When Cr2Ga3Y3O12 (Ia-3d, No. 230) (evaluated at temperature T = 600 K) is calculated with r2SCAN+U, the upper cut-off frequency enclosing 50% of the integrated spectral thermal conductivity κ(ω) for 100 nm grains is 68 cm-1 and the upper cut-off frequency enclosing 90% of the integrated spectral thermal conductivity κ(ω) for 100 nm grains is 193 cm-1.
We ran DFT (r2SCAN) on the Te 3d core level of Te2Se (R3m) (reference: NiTe2, in space group 164) and found that its binding energy below the valence band edge is 573.10 eV, its ΔBE is 0.48 eV, its ΔBE (initial-state contribution) is 0.15 eV and its relaxation contribution to the binding energy shift is 0.33 eV.
We ran DFT (r2SCAN) on LiAlSe2 (Pna21) and found that its Kurtz–Perry effective second-harmonic generation coefficient d_KP is 3.45 pm/V, its largest second-harmonic generation d coefficient for all-parallel polarisations is 5.58 pm/V and its Miller δ is 0.077 pm/V.
When ordered Mg0.5Hg0.5Te (P-4m2, No. 115) is calculated with r2SCAN with spin–orbit coupling (remark: The undoped crystal's own electrons and holes change the coefficient by 10 μV/K or more up to 10¹⁸ per cm³ at 900 K, and the second set's often at heavier doping and lower temperature too. Those values hang on the gap, and on giving electrons and holes the same relaxation time. r2SCAN usually makes a gap too narrow. HSE06 gives these bands a gap of 1.13 eV), the intrinsic thermopower at 600 K with a scattering rate proportional to the density of states is -682 uV/K and the intrinsic thermopower at 900 K with a scattering rate proportional to the density of states is -450 uV/K.
When Nb4Ag2O11 (Cc, No. 9) is calculated with DFT (r2SCAN) (remark: signs depend on the cell's orientation), the Pockels coefficient r53 is 4.47 pm/V, the Pockels coefficient r51 is 2.79 pm/V, the Pockels coefficient r13 is -2.75 pm/V and the Pockels coefficient r21 is 0.71 pm/V.
We ran r2SCAN with spin–orbit coupling on holes in Ca2MoO5 (C2) and found that its maximum power factor divided by relaxation time at 300 K is 15 ×10¹⁰ W/(m K² s), its maximum power factor divided by relaxation time at 600 K is 29 ×10¹⁰ W/(m K² s) and its maximum power factor divided by relaxation time at 900 K is 33 ×10¹⁰ W/(m K² s).
We ran r2SCAN with spin–orbit coupling on electron transport in In2S5 (Cc, No. 9) and found that its maximum power factor divided by relaxation time at 300 K is 2.3 ×10¹⁰ W/(m K² s), its maximum power factor divided by relaxation time at 600 K is 6.1 ×10¹⁰ W/(m K² s) and its maximum power factor divided by relaxation time at 900 K is 11 ×10¹⁰ W/(m K² s).
When Ta2Ni3S8 (Pbam) (at 600 K) is calculated with DFT (r2SCAN), the grain-interior phonon thermal conductivity parallel to a at 100 nm grain size is 1.6 W/mK, the intragranular κ_lat along the b axis (grain size 100 nm) is 1.2 W/mK and the intragrain lattice thermal conductivity along c for a grain size of 100 nm is 12 W/mK.
When ZnNa2S2 (Ibam, No. 72) (evaluated at temperature T = 300 K) is calculated with DFT (r2SCAN), the 50% quantile of the κ_L-weighted phonon frequency distribution is 41 cm-1 and the 90% quantile of the κ_L-weighted phonon frequency distribution is 167 cm-1.
We ran r2SCAN+rVV10 on BaInGeF (P4/nmm) and found that its F_vib(50 K) is 25 meV atom⁻¹, its F_vib(100 K) is 19 meV atom⁻¹, its F_vib(200 K) is -5 meV atom⁻¹, its F_vib(298 K) is -40 meV atom⁻¹, its F_vib(600 K) is -192 meV atom⁻¹ and its F_vib(1000 K) is -453 meV atom⁻¹.
When strontium gallium tantalate (C2/m, No. 12) is calculated with DFT (r2SCAN), the maximum phonon frequency is 854 cm-1, the average phonon frequency ⟨ω⟩ is 320 cm-1, the Debye temperature from the first moment of the phonon density of states is 613 K, the largest phonon DOS gap is 90 cm-1, the vibrational energy at 0 K is 59.5 meV atom⁻¹ and the specific heat c_v at 298 K is 0.382 J g⁻¹ K⁻¹.
When Al4BaO7 (Pnma, No. 62) is calculated with DFT (r2SCAN), the square root of the per-axis mean-square displacement (MSD) of Ba at 0 K is 0.045 angstrom, the square root of the per-axis mean-square displacement (MSD) of Al at 0 K is 0.045 angstrom and the square root of the per-axis mean-square displacement (MSD) of O at 0 K is 0.060 angstrom.
We ran DFT (r2SCAN) on Ba3ZnB5O10(PO4) (Pmn21) and found that its maximum phonon frequency is 1462 cm-1, its frequency of the highest longitudinal optical (LO) mode at the Γ point is 1462 cm-1, its average phonon frequency ⟨ω⟩ is 540 cm-1, its Debye temperature from the first moment of the phonon density of states is 1035 K, its largest phonon DOS gap is 82 cm-1 and its vibrational energy at 0 K is 100.4 meV atom⁻¹.
When Co3ZnO7 (R-3, No. 148) (evaluated at temperature T = 600 K) is calculated with r2SCAN+U, the 50% quantile of the κ_L-weighted phonon frequency distribution is 80 cm-1 and the 90% quantile of the κ_L-weighted phonon frequency distribution is 208 cm-1.
We ran r2SCAN+U on FeGaRuO6 (P-31c) (at 300 K) (remark: metallic, and in good metals electrons carry most of the heat; the lattice part leaves out scattering by electrons, so may be too high) and found that its grain-interior phonon thermal conductivity parallel to a at 100 nm grain size is 3.9 W/mK, its intragranular κ_lat along the b axis (grain size 100 nm) is 3.9 W/mK and its intragrain lattice thermal conductivity along c for a grain size of 100 nm is 3.3 W/mK.
We ran r2SCAN+U on CoAl2O4 (Fd-3m) (at 600 K) and found that its median phonon MFP for thermal transport is 29 nm, its median heat-carrier speed is 4.4 km/s and its median τ of heat-carrying phonons is 6.0 ps.